Simulation summary

AuBaBi (space group P4/nmm) by r2SCAN+rVV10 -> density 9.23 g/cm³, cohesive energy 3.62 eV/atom, states at Fermi level 0.23 per eV per atom
Cu2InLa2 (space group P4/mbm) by r²SCAN -> density 7.11 g/cm³, energy above competing phases 2 meV/atom, cohesive energy 3.98 eV/atom, states at Fermi level 0.69 per eV per atom